First-principles data

According to transition-state theory on rev-vdW-DF2//r2SCAN+rVV10, the ligand transfer F* + SiHCl(CH3)2 → H* + SiFCl(CH3)2, which hands H to a top Si atom (originally bonded to 3 O and 1 F) on α-cristobalite SiO2(101) slab with a surface concentration of 4.9 F atoms per nm² (1.63 nm² cell) (remark: r2SCAN+rVV10 missed its lab check on barriers) has a log10(rate/s⁻¹) per free site, from the gas at 1 Torr and 150 °C of -16.6, a log10(rate/s⁻¹) per free site, from the gas at 1 Torr and 250 °C of -13.4, a log10(rate/s⁻¹) per free site, from the gas at 1 Torr and 350 °C of -11.2, a log10 of the surface reaction rate constant in s⁻¹ at 150 °C, from the adsorbed state of -8.6, a log10 of the surface reaction rate constant in s⁻¹ at 250 °C, from the adsorbed state of -4.8 and a log10 of the surface reaction rate constant in s⁻¹ at 350 °C, from the adsorbed state of -2.2.
According to rev-vdW-DF2//r2SCAN+rVV10, the reaction Sn(C2H5)4* → Sn vacancy + Sn(C2H5)4(g) at a top Sn atom (originally bonded to 6 F) on (001) SnF4 (1.65 nm² cell) (remark: not checked against measurements; a ligand is more a radical than an anion; a state is an ion pair, not a neutral adsorbed molecule; a state may be metastable; its electronic state is in doubt) has an etch product desorption energy of 1.14 eV.
According to RPBE at r2SCAN's lattice, S on Zn's site in zinc-blende ZnS (F-43m) (charge 0, C3v symmetry, atom: the defect's S, with 3 S as neighbours) (remark: the structure may be metastable in r2SCAN; the structure changed as it relaxed; may depend on the cell's size and k-points) has a highest single-atom vibrational wavenumber with all other atoms frozen of 250 cm^-1.
At the HSE06 on r2SCAN geometries level, a Ga atom (bonded to 4 O at 1.81 to 1.94 Å) in a-InGaZnO (In:Ga:Zn = 3:1:1) (defect-free, quenched sample 7) (remark: such values missed their lab check; a learned potential made the glass) shows a nuclear quadrupole coupling constant C_Q of ⁷¹Ga of 27.6 MHz.
At the r2SCAN level, an ordered alloy with Pb substituting for 1 of 16 Ru atoms in Ru (P63/mmc) (neutral Ru15Pb cell of symmetry P-6m2, in tension along [0001], other stresses relaxed) (remark: run without spin, though a magnetic state lies lower at the highest stress) shows a transverse strain perpendicular to the loading direction and to [2-1-10] at 12.5% tensile strain of -2.4 %, a transverse strain perpendicular to the loading direction and to [2-1-10] at 15% tensile strain of -2.9 % and a transverse strain perpendicular to the loading direction and to [2-1-10] at 17.5% tensile strain of -3.3 %.
At the HSE06 on r2SCAN geometries level, a Zn atom (bonded to 4 O at 1.93 to 2.04 Å) in amorphous In-Ga-Zn oxide (In:Ga:Zn = 2:1:3) (defect-free, quenched sample 6) (remark: such values missed their lab check; a learned potential made the glass; the sign means little, as η is near 1) shows a zinc-67 quadrupolar coupling C_Q of 25.6 MHz.
At the HSE06 ΔSCF level, a Si atom (bonded to 1 Cl at 2.08 Å, 2 Ge at 2.34 Å and 1 Si at 2.46 Å; bonded to the added Cl; 0.8 Å into the Si0.75Ge0.25 from the Si0.75Ge0.25/SiO2 interface at the channel's lower face) at a Si dangling bond (backed by two Ge and one Si) with added Cl (charge 0; 0.1 Å into the Si0.75Ge0.25 from the Si0.75Ge0.25/SiO2 interface at the channel's lower face) in a stack of HfO2/SiO2 on strained Si0.75Ge0.25(001) lattice-matched in plane to Si (remark: atoms' shifts narrowly missed their lab check; one small model of the interface; the alloy is an ordered stand-in; the frozen core made Si's shifts 12% too large in test molecules) shows a Si 2p BE shift vs. the same atom without the defect of 0.76 eV.
At the HSE06 on r2SCAN geometries level, an O atom (bonded to 3 Ga at 1.82 to 1.99 Å) in amorphous Ga2O3 (defect-free, quenched sample 5) (remark: such values missed their lab check; a learned potential made the glass) shows a ¹⁷O NMR quadrupolar coupling parameter C_Q of 5.48 MHz.
At the RPBE//rev-vdW-DF2 level, the reaction CH3CH2I* → CH3CHI* + H* on Ir(111) precovered with 2.9 PF3 per nm² (1.03 nm² cell) (remark: any barrier to entering the layer is left out; further bonds break past the saddle) shows a transition-state level on the energy profile, with the gas-phase reactant as zero of 1.22 eV.
According to PBEsol, Ti-doped monoclinic Hf0.75Zr0.25O2 (P21/c) with 3.12% of cation sites substituted (stress-free, one quasi-random Hf23Zr8TiO64 cell) has a mean strain-clamped static permittivity, electronic plus ionic of 19.4, a minimum principal value of the static relative permittivity tensor at fixed strain of 15.8, a middle eigenvalue of the static dielectric tensor at fixed strain of 20.1 and a highest principal static relative permittivity at constant strain of 22.4.
According to rev-vdW-DF2//r2SCAN+rVV10, the reaction Fe(hfac)2* + F* → Fe vacancy + FeF(hfac)2(g) at a top Fe atom (originally bonded to 5 F) on five-coordinate site of FeF3(01-12) (1.33 nm² cell) (remark: not checked against measurements; a state may be metastable; crowded by its periodic images) has an etch product desorption energy of 2.19 eV.
At the ωB97M-V/SMD//B3LYP-D4 level, the aqueous cleavage of the Si-Si bond of Si(NH2)3-SiH3 (a cluster model of silicon-rich nitride) by F⁻ (3 further explicit waters, etchant at 1 mol/L, associative path) (remark: this method missed its lab check) shows a Gibbs free energy barrier at 25 °C (largest rise from the reactants or any preceding minimum) of 59.6 kJ mol⁻¹, a decadic logarithm of the Eyring–Polanyi rate per bond in s⁻¹ at 25 °C with etchant at 1 mol dm⁻³ of 2.4 and a log_10 of the per-bond second-order Eyring rate constant (M⁻¹ s⁻¹) at 25 °C in the dilute limit of 2.4.
At the HSE06 level, nitrogen substituting for oxygen together with added hydrogen near the amorphous Al2O3/amorphous InGaZnO4 interface (6.6 Å into the amorphous InGaZnO4 from interface 2) (remark: one site in one model; includes a wider rearrangement of the stack; the passivant doesn't stay bonded at the defect; not checked against measurements) shows an E_bind of H (isolated-atom reference, positive = stable against loss of the atom), EF at the amorphous InGaZnO4 CBM of 3.29 eV.
According to harmonic transition-state theory on rev-vdW-DF2, CH2C(C)CH* dissociating to CH2CC* + CH* on Al/Cu-terminated θ-CuAl2 (101) (remark: this method missed its lab check on barriers) has a log10 of the rate constant of the forward reaction in s⁻¹ at 200 °C of -1.8, a log10 of the rate constant of the forward reaction in s⁻¹ at 300 °C of 0.8, a log10 of the rate constant of the forward reaction in s⁻¹ at 400 °C of 2.7 and a log10 of the reverse rate constant in s⁻¹ at 300 °C, per site at unit coverages of 6.1.
According to LDA, HfO2 in the polar orthorhombic Pca2_1 structure with S substituted on 3.12% of the anion sites (stress-free, Hf32O62S2 cell, uniform polarization reversal with oxygen crossing the cation planes, through Pbcm) (remark: the same calculation in r2SCAN+rVV10 missed its lab check; real films switch at far lower fields) has an intrinsic Ec from the steepest slope of the path (forward) of 14.8 MV/cm and an intrinsic Ec from the steepest slope of the path (backward) of 14.7 MV/cm.
According to RPBE//rev-vdW-DF2, the reaction Rh(acac)2* + H* → Rh(acac)* + Hacac* on Al/Rh-terminated RhAl(110) (Hacac: acetylacetone (enol), acac: acetylacetonate) (remark: the saddle is only one stage's, and another may be higher; a lower path, on which other bonds change too, may exist; the barrier may be far too high, as the path may not begin at the reactant's lowest pose; DFT didn't follow the whole path) has a reaction barrier referenced to the separately adsorbed reactants of 1.29 eV.